First-principles data

compound; space group; system; functional; result
AuPt8Y3; R3m; 197Au nuclear gamma resonance (NGR) spectrum; r²SCAN; "quadrupole splitting (Au) -0.14 mm/s; field gradient Vzz (Au) -1.36 ×10²¹ V/m²; field gradient's asymmetry (Au) 0.00"
IrSc2Y; Pnma; 193Ir nuclear gamma resonance (NGR) spectrum; r²SCAN; "quadrupole splitting (Ir) 4.60 mm/s; field gradient Vzz (Ir) 29.8 ×10²¹ V/m²; field gradient's asymmetry (Ir) 0.00"
IrZrMg; Pnma; 193Ir nuclear gamma resonance (NGR) spectrum; r²SCAN; "quadrupole splitting (Ir) 2.66 mm/s; field gradient Vzz (Ir) 15.3 ×10²¹ V/m²; field gradient's asymmetry (Ir) 0.90"
Ti6RhIr; Cmmm; 193Ir Mössbauer spectrum; r²SCAN; "quadrupole splitting (Ir) 4.01 mm/s; field gradient Vzz (Ir) 26.0 ×10²¹ V/m²; field gradient's asymmetry (Ir) 0.02"
CsAuN12; C2/c; 197Au nuclear gamma resonance (NGR) spectrum; r²SCAN; "quadrupole splitting (Au) 1.77 mm/s; field gradient Vzz (Au) 16.6 ×10²¹ V/m²; field gradient's asymmetry (Au) 0.12"
AlAuAg; I4mm; 197Au nuclear gamma resonance (NGR) spectrum; r²SCAN; "quadrupole splitting (Au) -1.51 mm/s; field gradient Vzz (Au) -14.2 ×10²¹ V/m²; field gradient's asymmetry (Au) 0.00"
IrNi2Fe2; C2/m; 193Ir nuclear gamma resonance (NGR) spectrum; r²SCAN; "quadrupole splitting (Ir) -0.83 mm/s; field gradient Vzz (Ir) -5.13 ×10²¹ V/m²; field gradient's asymmetry (Ir) 0.54"
Zn2IrSc8; C2/m; 193Ir nuclear gamma resonance (NGR) spectrum; r²SCAN; "quadrupole splitting (Ir) -3.05 mm/s; field gradient Vzz (Ir) -19.6 ×10²¹ V/m²; field gradient's asymmetry (Ir) 0.26"
Sr2IrZn3Ga4; P-4m2; 193Ir Mössbauer spectrum; r²SCAN; "quadrupole splitting (Ir) -1.11 mm/s; field gradient Vzz (Ir) -7.23 ×10²¹ V/m²; field gradient's asymmetry (Ir) 0.00"
AuPdYLa; Amm2; 197Au nuclear gamma resonance (NGR) spectrum; r²SCAN; "quadrupole splitting (Au) 1.98 mm/s; field gradient Vzz (Au) 18.6 ×10²¹ V/m²; field gradient's asymmetry (Au) 0.11"
AuAg8Pd2; C2/m; 197Au nuclear gamma resonance (NGR) spectrum; r²SCAN; "quadrupole splitting (Au) -0.10 mm/s; field gradient Vzz (Au) -0.91 ×10²¹ V/m²; field gradient's asymmetry (Au) 0.46"
IrGdBa3O6; R-3c; 193Ir nuclear gamma resonance (NGR) spectrum; r²SCAN; "quadrupole splitting (Ir) 0.68 mm/s; field gradient Vzz (Ir) 4.44 ×10²¹ V/m²; field gradient's asymmetry (Ir) 0.00"
IrBiCa2O8; Cmmm; 193Ir nuclear gamma resonance (NGR) spectrum; r²SCAN; "quadrupole splitting (Ir) 2.03 mm/s; field gradient Vzz (Ir) 12.7 ×10²¹ V/m²; field gradient's asymmetry (Ir) 0.48"
AlIr2TiCa; I-4m2; 193Ir nuclear gamma resonance (NGR) spectrum; r²SCAN; "quadrupole splitting (Ir) -3.71 mm/s; field gradient Vzz (Ir) -22.3 ×10²¹ V/m²; field gradient's asymmetry (Ir) 0.71"
Ca3Pd2Au2; C2/m; 197Au Mössbauer spectrum; r²SCAN; "quadrupole splitting (Au) 2.54 mm/s; field gradient Vzz (Au) 24.0 ×10²¹ V/m²; field gradient's asymmetry (Au) 0.06"
Y2AuAl; P4/mmm; 197Au Mössbauer spectrum; r²SCAN; "quadrupole splitting (Au) 0.54 mm/s; field gradient Vzz (Au) 5.13 ×10²¹ V/m²; field gradient's asymmetry (Au) 0.00"